Calculated properties

r2SCAN predicts that rhombohedral BaSrPtGe (space group R3m, #160) has a formation energy from the elements of -0.78 eV/atom.
optB88-vdW gives trigonal BaRuPtO6 (space group P312, #149) (remark: doubtful: it includes the strain energy of another functional's geometry) a formation energy from the elements of -1.55 eV/atom.